Within r²SCAN+rVV10, an F atom (bonded to Si; one of 2 alike) of intact adsorbed SiF4 on hydroxylated monoclinic HfO2 (-111) facet with 2.3 terminal OH and 2.3 μ-OH groups per nm² (adsorbed at an areal density of 0.76/nm²) is found to have a r(F-Si) of 1.62 Å and a height above the topmost non-hydrogen atom of the adsorbate-free surface of 2.1 Å.